First-principles data

We ran DFT (r2SCAN) on intermetallic MgRu (I4_122, no. 98) and found that its theoretical energy gap is 0.0 eV. When YReNSeF2 (R-3m) is calculated with r2SCAN+rVV10, the average volume per atom is 17 Å3/atom. When Mn6IrGe (manganese iridium germanide) (Fm-3m, no. 225) is calculated with DFT (r2SCAN) (remark: the magnetic order is undecided), the maximum local magnetic moment is 3.80 Bohr magnetons, the spontaneous magnetization is 0.69 T, the abs((N_↑ − N_↓)/(N_↑ + N_↓)) at EF is 17 % and the energy change from FM to the most stable non-FM ordering is -165 meV per magnetic atom. When CoNb4SiTe4 (Ibam) is calculated with optB88-vdW, the average volume per atom is 23 Å3/atom. We ran DFT (r2SCAN) on HfB12 (hafnium dodecaboride) (Fm-3m, no. 225) and found that its density ρ is 5.11 g/cm³, its energy relative to competing phases is 52 meV atom⁻¹, its atomisation energy per atom is 6.40 eV per atom and its DOS at the Fermi level is 0.10 per eV per atom. We ran DFT (r2SCAN) on CrGe3 (chromium germanide) (Pmma, no. 51) and found that its E_form is 0.1 eV per atom. When PdGaS3 (palladium gallium sulfide) (P4_2/m, no. 84) is calculated with r2SCAN+rVV10, the average volume per atom is 23 Å3/atom. When Sc3Ti5Ni8 (Pm-3m) is calculated with DFT (r2SCAN), the magnetic moment per atom is 0.0 μB/atom. When Ba7SrTi8O24 (barium strontium titanium oxide) (I4mm, no. 107) is calculated with hybrid DFT (HSE06), the density ρ is 5.90 g/cm³ and the energy relative to competing phases is 4 meV atom⁻¹. We ran hybrid DFT (HSE06) on Tl2SiF6 (thallium fluorosilicate) (Fm-3m, no. 225) and found that its theoretical direct band gap is 6.05 eV. When Sc2TiSnO6 (scandium titanium tin oxide) (P6_3/mcm, no. 193) is calculated with r2SCAN+rVV10, the E_form is -3.0 eV per atom. When Ta5SiC4 (P6_3/mmc, no. 194) is calculated with DFT-PBEsol, the K0 is 291 GPa.